Computed values

Crystal & Symmetry & System & Method & Remark & Result \\
\hline
zircon-type ScVO$_{4}$ & I4$_{1}$/amd & - & r2SCAN & - & enthalpy of formation -3.1 eV atom⁻¹ \\
Ga1 In1 O4 Zn1 & P2/m & Hf at the In position complexed with interstitial F, long-range-ordered alloy & PBE0 & Hf_In–F_i(+2) can rearrange into a lower defect; the host may rearrange around Hf_In–F_i(+1); Hf_In–F_i can rearrange into a lower defect & charge-state transition level (+2/+1) referenced to the VBM 0.62 eV \\